Simulation summary

Within r²SCAN, an O atom (bonded to 2 In and 1 Ga at 1.84 to 2.13 Å) in low-density a-InGaZnO<sub>4</sub> (ρ = 5.53 g/cm³) (pristine structure from quench run 4) (remark: such values missed their lab check; a learned potential made the glass) is found to have a quadrupole coupling C_Q of ¹⁷O of 4.55 MHz and a field-gradient asymmetry η of 0.38.